First-principles data

Calculations on a Ga atom (bonded to 4 O; 2.71 Å from the defect) at interstitial H (charge -1; as H on metal; nearest metals In at 1.8 Å, In at 2.0 Å, Ga at 2.7 Å, Zn at 2.7 Å and Zn at 3.0 Å) in InGaZnO$_4$ in the amorphous phase with r2SCAN (remark: not checked against measurements; a learned potential made the glass; usually not the lowest form at this charge; includes a lasting rearrangement of the glass; without the cell's charged background, about 0.2 eV higher per unit of positive charge; with the core hole its sign may differ) yield a Ga 1s XPS binding energy shift (initial-state approximation) referenced to the mean of all Ga sites in the defect-free film of -0.32 eV and an initial-state chemical shift of the Ga 1s XPS binding energy from the same atom's defect-free value of -0.01 eV.